DFT results

* amorphous sp²-bonded BN, reaction B-N + HF → B-F + H-N of one molecule with one B-N bond, at one 1.51 Å bond picked for a low product, with the attacked B bonded to 3 N, and the leaving N to 3 B at angles of 105° and 135° to the bond: r2SCAN+rVV10 (remark: the glass is a bond-switching model; the molecule splits at another bond first) zero-point contribution to the energy of reaction (referenced to the isolated molecule and pristine glass) 0.16 eV
* gas-phase dissociative electron attachment e⁻ + Si(nPr)(OMe)3 → Si(nPr)(OMe)2⁻ + OCH3: r2SCAN-D4//ωB97X-D3(BJ) (remark: not checked against measurements) thermochemical threshold at 0 K 3.87 eV
* zinc-blende boron arsenide, Crᵢ, charge state q = 0: PBEsol (partly with r2SCAN force constants) + T-matrix (remark: not checked against measurements; from a small supercell, whose images affect the defect strongly) frequency of resonant phonon scattering 3.6 THz
* cubic aluminum arsenide [F4̄3m], (111) nanotwin three interplanar spacings thick, both interfaces combined, period 59 Å: TASK on r2SCAN geometries (remark: not checked against measurements; a shift away from the gap comes only from the repetition) calculated BGN -0.016 eV, ΔE_VBM (E_VBM minus that of the perfect crystal) 0.018 eV, conduction band minimum relative to that of the pristine bulk 0.034 eV
* H-terminated GaN(0001) apart from the reaction site, reaction Mg(C5H5)2(g) + NH2* → NH(MgC5H5)* + C5H6(g) (exchange with a surface group; the two bonds swap partners) at a surface Ga atom, three out of four top-layer atoms carry H, as does an Ga next to the site, 1.05 nm² simulation cell: r2SCAN+rVV10 (remark: not checked against measurements; the surface rearranged as it relaxed) activation barrier from an intermediate 1.99 eV, saddle-point energy relative to the separated reactants 0.42 eV, reverse reaction barrier measured from an intermediate 1.19 eV
* cubic aluminum [Fm3̄m], [111] tensile test under a steady hydrostatic tensile preload of 2 GPa, otherwise free to deform, stress and strain zeroed after preloading: r²SCAN (remark: past the first instability in r2SCAN) minimum Al–Al distance at maximum stress among atoms that are neighbors in the unstrained crystal 2.75 angstrom, largest separation of initially neighboring aluminum atoms at the highest stress reached 3.26 angstrom
* freestanding Hf₀.₅Zr₀.₅O₂ membrane with (011) faces and 8 cation layers, derived from the polar oIII polymorph (Pca2_1), polar axis c, Hf and Zr in alternate planes, with 1 × (O replaced by N on the positive face and O replaced by F on the negative face) per 37 Å² cell: HSE06 on r2SCAN+rVV10 geometries (remark: this method missed its lab check; the k-mesh can miss a band edge) bulk-referenced IP on the positive side of the polarization 7.09 eV, ionization energy from the bulk VBM at the negative polar surface 7.22 eV
* (Y + Mo)-doped rutile TiO₂ (8-f.u. cell, Ti sites substituted with 2 Y and 1 Mo), zero-stress geometry, most favorable configuration found, SG Imm2: r2SCAN+rVV10 (remark: not checked against measurements) effective CN of Mo atoms 3.9, max. Mo displacement from ideal site 0.44 angstrom, mean yttrium–ligand distance 2.230 angstrom, minimum bond length around Y 2.192 angstrom, effective CN of Y atoms 5.9, max. Y displacement from ideal site 0.22 angstrom
* amorphous phase of In-Ga-Zn-O with 5:1:3 cation stoichiometry, In atom (bonded to 5 O at 2.04 to 2.16 Å), defect-free, melt-quenched sample 2: HSE06 on r2SCAN geometries (remark: such values missed their lab check, which had only other elements; a learned potential made the glass) C_Q(¹¹⁵In) 136 MHz
* diffusion of the O vacancy along the (100) twin boundary in monoclinic HfO2, charge +2: r²SCAN (remark: not checked against measurements; no finite-size charge correction) migration energy barrier in the [010] direction 0.97 eV, migration energy barrier in the [001] direction 0.79 eV, excess migration barrier over bulk for the easiest direction -0.02 eV
* incoming F atom adsorbed on Ir(111) with 3.9 C per nm² already on the surface, slab area 1.03 × 10⁻¹⁴ cm² per cell: rev-vdW-DF2 (remark: this method missed its lab check on clean surfaces; the search may have missed a lower arrangement of the layer) Ead (negative = bound) -3.59 eV, shift in adsorption energy vs. the clean surface (positive if weaker) 0.05 eV
* the gas-phase ion-pair formation e⁻ + IrCl3(OH) → IrCl2(OH)⁺ + Cl⁻ + e⁻: CCSD(T)//ωB97X-D3(BJ) (remark: not checked against measurements) thermochemical threshold at 0 K 7.89 eV
* bare Ru(0001) surface, reaction Ru(cymene)(chd) → Ru(cymene)* + chd* (Ru(cymene)(chd) = (1,3-cyclohexadiene)(p-cymene)ruthenium) at a full inhibitor layer of bis(dimethylamino)dimethylsilane (bound by SiMe2(NMe2)2 → SiC6H17N2* + ½ H2; 1.9 per nm²), 1.57 nm² of surface per supercell: r2SCAN+rVV10 (remark: not checked against measurements; the inhibitors move aside, over an unknown barrier; the top may be a constrained point on the way into the layer) ETS − E(separated reactants) 3.65 eV, change in transition-state energy on inhibition, inhibited minus uninhibited, most favourable site on each surface 6.46 eV
* amorphous SiO₂ with 1.4 × 10¹⁴ free OH groups/cm², etch step (*O)2SiF2 + Cl2(g) → (*O)SiClF2 + *OCl (Cl2 breaking the Si-O back bond; once the site has reacted with 1 HF), attack on the 1.59 Å bond of the Si with pre-reaction bonds to F (1.58, 1.58 Å) and O (1.59, 1.60 Å), in a cell of 1.45 nm²: RPBE//r2SCAN+rVV10 (remark: not checked against measurements; one patch of a glass that a learned potential made; one site of one small amorphous model; the surface is metastable, as it has a lower form) reactant adsorption energy (negative if bound) 0.17 eV, energy change on forming the product from the separated reactants 1.32 eV, reaction energy from separated reactants to product at the most favorable site found 1.57 eV
* adlayer of TiCp on N/Ti-terminated TiN(100), slab area 1.34 × 10⁻¹⁴ cm² per cell: RPBE//rev-vdW-DF2 (remark: not checked against measurements; at best metastable in rev-vdW-DF2) mean energy of formation per adsorbate from Ti(s), CH₄(g) and H₂(g) at 3.0 per nm² 6.15 eV, mean energy of formation per adsorbate from Ti(s), CH₄(g) and H₂(g) at 4.5 per nm² 6.64 eV
* a-InGaZnO₄ (low density, 5.24 g/cc), O atom (neighbours Ga at 1.89 Å (which has 4 O), Ga at 1.94 Å (4 O), Zn at 2.03 Å (4 O), Zn at 2.10 Å (5 O)), quenched structure 2, no defects, broadening of 1 eV, energy axis shifted so the ZnO peak matches experiment: r2SCAN with a full core hole (remark: not checked against measurements; a learned potential made the glass) O K-edge absorption cross section at the 1st of 2 peaks 1.55 Mb, X-ray absorption cross-section σ at the 2nd of 2 O K-edge peaks 0.41 Mb
* gas-phase reaction Ti(NHMe)(OMe)3 → TiH(OMe)3 + HN=CH2: PBE0-D3(BJ) modulus of the imaginary harmonic frequency of the transition structure 107 cm⁻¹, interatomic distance between carbon and hydrogen in the transition state, for the bond that breaks 2.055 angstrom, interatomic distance between titanium and nitrogen in the transition state, for the bond that breaks 2.379 angstrom, TS Ti-H bond distance (bond being made) 1.746 angstrom
* cubic Mo₃Al [Pm3̄n], Cl interstitial migration, at the highest-energy saddle point for 3D diffusion, Cl coordinated by 1 Al and 3 Mo: r²SCAN partial charge on chlorine from Bader analysis -1.12 e, V_Bader(Cl) 14.1 Å3
* HCO(ads) → CH(ads) + O(ads) on Al-terminated RuAl(100): rev-vdW-DF2 C-O separation at the saddle point for the dissociating bond 2.23 angstrom, magnitude of the TS imaginary frequency with the slab atoms held fixed 235 cm⁻¹, Bader charge on the adsorbate in the transition state (net) -2.71 e, ΔE_ZPE‡ for the forward reaction -0.05 eV
* the gas-phase ion-pair formation e⁻ + CuF(NH2) → CuF⁺ + NH2⁻ + e⁻: CCSD(T)//ωB97X-D3(BJ) (remark: not checked against measurements) thermochemical threshold at 0 K 12.38 eV
* the gas-phase reaction P(SiMe3)3 → P(SiMe3)2 + SiMe3: a collision-limit estimate on ωB97M(2)//PBE0-D3(BJ) (remark: not checked against measurements) upper bound on log10(k∞/s⁻¹) at 200 °C -16.4, upper bound on log10(k∞/s⁻¹) at 300 °C -9.9, upper bound on log10(k∞/s⁻¹) at 400 °C -5.4
* Co(0001) slab carrying adsorbed Co(cyclo[CCHCHCHCH]): RPBE//rev-vdW-DF2 (remark: the same calculation in rev-vdW-DF2 missed its lab check) formation energy relative to Co(s), CH₄(g) and H₂(g) 7.72 eV
* dissociative electron ionisation of an isolated Si(SiH₃)Cl molecule giving neutral Si(SiH₃), Cl⁺ and 2 outgoing electrons: ωB97M-V//ωB97X-D3(BJ) (remark: not checked against measurements) thermochemical threshold at 0 K 17.39 eV
* 4H-silicon carbide, Hg_Si, Si_h site, net magnetic moment 2 μB when the charge is 0 and 1 μB when it is -1: r²SCAN (remark: the carrier changes its orbital on the way; from an extrapolated curve; such barriers missed their lab check, and real ones can be far lower) classical barrier for electron capture at charge state 0 (configuration-coordinate diagram) 2.38 eV, classical barrier for hole capture at charge state -1 (configuration-coordinate diagram) 0.36 eV
* L12 TiPt₃, r2SCAN-relaxed structure: HSE areal ballistic conductance for transport normal to the (001) plane 0.143 ×10¹⁵ S/m², areal ballistic conductance for transport normal to the (110) plane 0.151 ×10¹⁵ S/m², areal ballistic conductance for transport normal to the (111) plane 0.152 ×10¹⁵ S/m²
* NH₂ adlayer on Si-terminated MnP-type RhSi(011) (b < a < c), slab area 1.58 × 10⁻¹⁴ cm² per cell: rev-vdW-DF2 (remark: lies above a mixture of thinner and denser layers in rev-vdW-DF2) work function Φ at 6.3 nm⁻² 3.52 eV, mean Bader charge per adsorbate at 6.3 per nm² -0.69 e
* gas-phase reaction Ru(C2H5)Cp(CO)2 + SiH(NH2)3 → RuHCp(CO)2 + Si(NH2)3(CH2CH3), second reactant: a molecular model of a hydride on nitride; surface modeled: silicon nitride: transition-state theory with Eckart tunneling on r2SCAN-D4//ωB97X-D3(BJ) (remark: not checked against measurements; part of the path wasn't followed, so the barrier may be higher) log10 rate constant (cm3 molecule-1 s-1, 100 °C, high-P limit) -38.8, log10 rate constant (cm3 molecule-1 s-1, 200 °C, high-P limit) -33.9, log10 rate constant (cm3 molecule-1 s-1, 300 °C, high-P limit) -30.8, log10 rate constant (cm3 molecule-1 s-1, 400 °C, high-P limit) -28.5
* aluminum nitride, Hᵢ-Nᵢ, charge -2, Cs symmetry, atom: the defect's H, with 3 Al as neighbours: r²SCAN on-site IFC along the stiffest principal axis (rest of the lattice fixed) 11.9 eV/Å², self-force constant along the middle principal axis with the rest of the lattice frozen 6.76 eV/Å², smallest eigenvalue of the on-site force-constant matrix with all other atoms held fixed 5.08 eV/Å², H − D isotopic difference in harmonic zero-point vibrational energy (ZPVE) 78 meV
* clean NiSi(010) (Pnma setting, b the shortest axis), surface Si atom (bonded to 4 Ni and Si, and to C of the adsorbate; 0.1 Å above the adsorbate-free surface's top heavy atom) beside intact adsorbed MgCp2, θ = 0.89 nm⁻²: RPBE ΔSCF on r2SCAN+rVV10 geometries (remark: its lab check passed, but had no case like this; the thin slab distorts; the surface is metastable, as it has a lower form; partly dissociated, with a bond stretched by over 18%; at best metastable, as a reacted form is lower) Fermi-referenced Si 2p3/2 XPS binding energy calibrated to a single measured peak 99.68 eV, EB(Si 2p3/2) − EB(substrate Si 2p3/2) 0.00 eV
* aqueous [TaF5(H2O)2], capped octahedral, singlet: B3LYP-D4/C-PCM with 12 explicit outer waters average tantalum–fluorine bond length 1.949 angstrom, d_avg(Ta–OH₂) 2.168 angstrom, total number of HBs donated to the outer solvating waters 4, number of H-bonds accepted from outer-shell waters 2
* gallium arsenide, Sn_Ga-Hᵢ, charge 0, C3v symmetry, local vibrational mode: the highest of 2, mainly a stretch of Sn-H: PBEsol at r2SCAN's lattice harmonic vibrational frequency (64-site supercell, single k-point) 1355 cm⁻¹
* the gas-phase silylation MoHCp(CO)3 + SiH4 → Mo(SiH3)Cp(CO)3 + H2: ωB97X-D3(BJ) length of the reacting Mo–H bond in the first reactant 1.70 angstrom, BO_Mayer(Mo–H) of the reacting bond in reactant 1 0.72, Hirshfeld charge q_Mo in reactant 1 0.30 e, separation between the H and Si atoms of the second reactant's reacting bond 1.48 angstrom, H–Si Mayer bond order in the second reactant (reacting bond) 0.96